Calculated properties

compound	case	functional	remark	share of the conduction band minimum on layer 1 from the bottom [%]	share of the conduction band minimum on layer 2 from the bottom [%]	share of the conduction band minimum on layer 3 from the bottom [%]	share of the conduction band minimum on layer 4 from the bottom [%]
a 4-layer stack of GaS in AbbA BaaB AbbA BaaB stacking	sites lettered from the bottom, anions in capitals	HSE06 on r2SCAN+rVV10 geometries	not checked against measurements	12	38	38	12